DFT results

Within r2SCAN+D3(BJ)-ATM, AlInCu₂Se₃S (No. 1) is found to have an electron effective mass m* of 0.13 m₀.
Within DFT (r2SCAN), HgCd₃S₃Te (No. 7) is found to have an electron effective mass m* of 0.11 m₀.